At the r2SCAN+rVV10 level, the band of the bend of CH bonded to two C and Hf (mixed with the C-C stretch of CH bonded to two C and Hf; the 3rd highest in wavenumber of 5 such; 2 modes per cell) at the reacting site before the step O-Hf(C5H5)(OH)2* + H2O → O-Hf(OH)3* + CpH (earlier: HfCp(NMe2)3 binds at O-H and loses NMe2 as HNMe2, then H2O replaces the grafted group's NMe2 with OH, releasing HNMe2 (twice)) on alpha-cristobalite SiO2 (101) surface carrying 4.9 × 10¹⁴ single silanols/cm² (lateral cell size 1.6 nm²) shows a share of the named motion in the band of 58 %.

At the r2SCAN+rVV10 level, the band of the bend of CH bonded to two C and two Mo (mixed with the C-C stretch of CH bonded to two C and two Mo; the 5th highest in wavenumber of 7 such; 2 modes per cell) at the reacting site after the step RuCp2 → Ru(C5H5)* + C5H5* on bare molybdenum (110) substrate (lateral cell size 1.1 nm²) (remark: the product may have lower forms) shows a share of the named motion in the band of 49 %.

According to r2SCAN+rVV10, the band of the bend of CH bonded to two C and Ru (mixed with the bend of CH bonded to two C; the 2nd highest in wavenumber of 6 such; one mode per cell) at the reacting site after the step RuCp2 → Ru(C5H5)* + C5H5* on bare Al(111) (1.1 nm² cell) (remark: the product may have lower forms) has a share of the named motion in the band of 77 %.